Calculated properties

Task: estimate the DFT-PBEsol result for In$_3$AlP$_2$Sb$_2$ (R3m) (+1% uniaxial strain along [11-20], other dimensions held).
Answer: E$_{strained}$ − E$_{unstrained}$ 0.651 meV/atom and uniaxial normal stress (compression negative) 0.809 GPa

Q: What does Stillinger-Weber (force field) give for CdS (P63mc) (+1% biaxial strain in the (10-10) plane)?
A: The E$_{strained}$ − E$_{unstrained}$ is 2.040 meV/atom and the half-trace of the in-plane stress tensor (compression negative) is 1.285 GPa.

Q: What does DFT-PBE give for SiC$_7$ (P$\bar{4}$3m) (+2.4% biaxial strain in the (001) plane, other dimensions held) (remark: doubtful)?
A: The E$_{strained}$ − E$_{unstrained}$ is 20.14 meV/atom.

Task: estimate the DFT (LDA) result for 2H-WSe$_2$ (+1.2% biaxial strain in the (0001) plane).
Answer: E$_{strained}$ − E$_{unstrained}$ 4.158 meV/atom and half-trace of the in-plane stress tensor (compression negative) 2.824 GPa

Q: What does DFT-PBEsol give for Sn2GeSi5 (Cm) (+2% uniaxial strain along [100])?
A: The E$_{strained}$ − E$_{unstrained}$ is 2.945 meV/atom and the uniaxial normal stress (compression negative) is 2.063 GPa.

Q: What does DFT-PBE give for rhombohedral BiAlO$_3$ (R3c) (+3.6% shear strain between [0001] and [1-100])?
A: The E$_{strained}$ − E$_{unstrained}$ is 2.523 meV/atom and the stress in shear is 1.978 GPa.

Q: What does PET-OMAD-S (machine-learned potential) give for 211 MAX phase Nb$_2$AlC (-0.8% biaxial strain in the (11-20) plane)?
A: The E$_{strained}$ − E$_{unstrained}$ is 1.950 meV/atom and the half-trace of the in-plane stress tensor (compression negative) is -2.786 GPa.

Task: estimate the DFT-r2SCAN result for NbVO$_5$ (Cm) (+4.5% shear strain between [010] and [100]).
Answer: E$_{strained}$ − E$_{unstrained}$ 2.026 meV/atom and stress in shear 1.111 GPa

Task: estimate the DFT-PBE result for cubic SrTiO$_3$ (+2% biaxial strain in the (001) plane, other dimensions held).
Answer: E$_{strained}$ − E$_{unstrained}$ 12.20 meV/atom and half-trace of the in-plane stress tensor (compression negative) 7.424 GPa

Task: estimate the SevenNet-0 (machine-learned potential) result for Co$_3$NiSi$_4$ (R3) (+1.5% uniaxial strain along [1-100]).
Answer: E$_{strained}$ − E$_{unstrained}$ 1.542 meV/atom and uniaxial normal stress (compression negative) 2.949 GPa

Task: estimate the SevenNet-l3i5 (machine-learned potential) result for FeCo$_7$ (P4/mmm) (+3.38% shear strain between [110] and [001]).
Answer: E$_{strained}$ − E$_{unstrained}$ 6.537 meV/atom and stress in shear 5.657 GPa

Q: What does PET-MAD-S 1.6+D3(BJ) (machine-learned potential) give for Al$_3$AsSb$_2$ (P3m1) (+1.5% shear strain between [0001] and [1-100])?
A: The E$_{strained}$ − E$_{unstrained}$ is 0.444 meV/atom and the stress in shear is 0.390 GPa.

Task: estimate the EAM (force field) result for Fe3Pt2Ni3 (Pmmm) (+1% biaxial strain in the (010) plane).
Answer: E$_{strained}$ − E$_{unstrained}$ 0.821 meV/atom and half-trace of the in-plane stress tensor (compression negative) 1.073 GPa

Q: What does DFT-PBEsol give for SiO$_2$ (P6$_2$22) (-1% biaxial strain in the (0001) plane)?
A: The E$_{strained}$ − E$_{unstrained}$ is 1.256 meV/atom and the half-trace of the in-plane stress tensor (compression negative) is -1.406 GPa.

Q: What does MACE-MPA-0 (machine-learned potential) give for B$_6$N$_3$AsP$_2$ (Cm) (+2% biaxial strain in the (001) plane)?
A: The E$_{strained}$ − E$_{unstrained}$ is 9.572 meV/atom and the half-trace of the in-plane stress tensor (compression negative) is 8.221 GPa.

Task: estimate the rVV10 result for a sheet of HfSeO (+1% biaxial strain in its plane).
Answer: E$_{strained}$ − E$_{unstrained}$ 3.379 meV/atom and mean normal membrane stress (tension positive) 1.415 N/m

Q: What does Stillinger-Weber (force field) give for a sheet of WMoS$_2$Te$_2$ (+1% biaxial strain in its plane)?
A: The E$_{strained}$ − E$_{unstrained}$ is 2.243 meV/atom and the mean normal membrane stress (tension positive) is 1.074 N/m.

Q: What does MACE-MPA-0 (machine-learned potential) give for Ti$_3$PtSi$_4$ (Pm) (+0.8% biaxial strain in the (001) plane)?
A: The E$_{strained}$ − E$_{unstrained}$ is 0.858 meV/atom and the half-trace of the in-plane stress tensor (compression negative) is 1.224 GPa.

Task: estimate the DFT-PBE result for rocksalt LiCl (+1% biaxial strain in the (111) plane).
Answer: E$_{strained}$ − E$_{unstrained}$ 0.770 meV/atom and half-trace of the in-plane stress tensor (compression negative) 0.706 GPa

Q: What does DFT-PBE give for Li$_4$CoF$_7$ (F$\bar{4}$3m) (+1.5% biaxial strain in the (001) plane) (remark: doubtful: the cells may differ in a second way, such as a distortion that only some of them made, so their differences needn't come from the stated change)?
A: The E$_{strained}$ − E$_{unstrained}$ is -4.937 meV/atom and the half-trace of the in-plane stress tensor (compression negative) is 0.378 GPa.

Task: estimate the SevenNet-0+D3(BJ) (machine-learned potential) result for CuPt-ordered InGaAs2 (R3m) (+1% uniaxial strain along [0001]).
Answer: E$_{strained}$ − E$_{unstrained}$ 0.555 meV/atom and uniaxial normal stress (compression negative) 0.712 GPa

Task: estimate the PET-MAD-S 1.6 (machine-learned potential) result for In$_3$NAsSb (P3m1) (+1.6% biaxial strain in the (0001) plane, other dimensions held).
Answer: E$_{strained}$ − E$_{unstrained}$ 4.972 meV/atom and half-trace of the in-plane stress tensor (compression negative) 1.887 GPa

Q: What does MACE-MPA-0 (machine-learned potential) give for FeCoNi2 (Pmm2) (-0.5% uniaxial strain along [001])?
A: The E$_{strained}$ − E$_{unstrained}$ is 0.196 meV/atom and the uniaxial normal stress (compression negative) is -1.131 GPa.

Task: estimate the DFT-PBEsol result for Al$_5$As$_4$Sb (I$\bar{4}$m2) (+0.5% biaxial strain in the (001) plane).
Answer: E$_{strained}$ − E$_{unstrained}$ 0.351 meV/atom and half-trace of the in-plane stress tensor (compression negative) 0.492 GPa

Q: What does rev-vdW-DF2 give for WMoSe$_2$Te$_2$ (P3m1) (-1.5% biaxial strain in the (0001) plane)?
A: The E$_{strained}$ − E$_{unstrained}$ is 6.360 meV/atom and the half-trace of the in-plane stress tensor (compression negative) is -2.926 GPa.

Q: What does SevenNet-l3i5 (machine-learned potential) give for BaPbSn$_2$O$_6$ (Amm2) (+3% biaxial strain in the (001) plane, other dimensions held)?
A: The E$_{strained}$ − E$_{unstrained}$ is 23.87 meV/atom and the half-trace of the in-plane stress tensor (compression negative) is 8.184 GPa.

Q: What does PBE+D3(BJ) give for In$_2$SeS (P$\bar{6}$m2) (+1.5% biaxial strain in the (0001) plane)?
A: The E$_{strained}$ − E$_{unstrained}$ is 3.011 meV/atom and the half-trace of the in-plane stress tensor (compression negative) is 1.143 GPa.

Task: estimate the r2SCAN+SOC result for ThTc2Si2 (I4/mmm) (+1.6% biaxial strain in the (001) plane, other dimensions held) (remark: doubtful).
Answer: E$_{strained}$ − E$_{unstrained}$ 8.891 meV/atom

Q: What does DFT-PBEsol give for ZnGaAlO4 (Imma) (+2.4% biaxial strain in the (001) plane)?
A: The E$_{strained}$ − E$_{unstrained}$ is 8.313 meV/atom and the half-trace of the in-plane stress tensor (compression negative) is 5.663 GPa.

Task: estimate the PET-OMat-S+D3(BJ) (machine-learned potential) result for marcasite-type RuSb2 (Pnnm) (-2% biaxial strain in the (001) plane).
Answer: E$_{strained}$ − E$_{unstrained}$ 19.86 meV/atom and half-trace of the in-plane stress tensor (compression negative) -7.859 GPa

Q: What does SevenNet-0 (machine-learned potential) give for Au$_3$CuSn$_4$ (C2/m) (-1% biaxial strain in the (001) plane)?
A: The E$_{strained}$ − E$_{unstrained}$ is 0.598 meV/atom and the half-trace of the in-plane stress tensor (compression negative) is -0.438 GPa.

Q: What does PET-MAD-S 1.6 (machine-learned potential) give for LuBa2Cu3O6 (P4/mmm) (-1.6% biaxial strain in the (001) plane)?
A: The E$_{strained}$ − E$_{unstrained}$ is 7.243 meV/atom and the half-trace of the in-plane stress tensor (compression negative) is -5.087 GPa.